Simulation summary

Q: What does r2SCAN give for Cs3H2F (Immm)?
A: The V/N is 30 Å³/atom.

Task: estimate the HSE06 result for the (110) surface of RbCuC2 (P4/mmm) (12.6 Å film).
Answer: ionization potential 5.3 eV

Q: What does r2SCAN give for Cs_Ba in laurionite-type BaHOI (12.5% Cs-doped)?
A: The lattice parameter along the a axis is 7.924 angstrom, the lattice parameter b is 4.582 angstrom, the c lattice constant is 11.52 angstrom, the doped-site bond distance d_avg, averaged over the 3 nearest neighbours is 3.007 angstrom and the per-atom volume change ΔV/V_0 is 2.771 %.

Task: estimate the r²SCAN+D4+SOC result for Sb5Se8 (F-43m).
Answer: DOS within ~0.4 eV of E_F 0.211 states/eV per atom

Task: estimate the HSE06 result for Ag substituting for Pd in V2CoPd (P4/mmm) (1 in 8).
Answer: energy of substitution 1.5 eV

Q: What does GAM give for the (100) facet of KNaEuNbO5 (P4/nmm) (film 11.3 angstroms in thickness)?
A: The largest local spin magnetic moment μ_spin is 6.281 μ_B.

Task: estimate the LDA result for InGaCrAlO6 (R3).
Answer: orbital magnetic moment of the most magnetic element -0.035 μ_B, polycrystalline Poisson's ratio ν (Hill average) 0.293, v_L (polycrystal) 7.734 km s⁻¹, transverse sound velocity v_t of the polycrystalline aggregate 4.182 km s⁻¹ and elastic Debye temperature θ_D 652.0 K

Task: estimate the HSE06 result for Cs3RbHg4 (P1).
Answer: V/N 51 Å³/atom

Task: estimate the HSE06+D3 result for a sheet of ZrSnS4 (P21/m) (2 layers).
Answer: calculated energy gap 2.1 eV

Task: estimate the LDA result for WZn6 (Fm-3m) (remark: doubtful).
Answer: DOS within ~0.4 eV of E_F 0.572 states/eV per atom

Q: What does HSE06 give for TiGeN2O (Cc)?
A: The calculated smallest direct gap is 4.072 eV.

Task: estimate the AM05 result for Ba_K (site 1 of 2) in K2ScTlCl6 (R3) (1 out of 8).
Answer: net magnetic moment of the simulation cell (spin only) 1 μ_B and largest local spin magnetic moment μ_spin 0.230 μ_B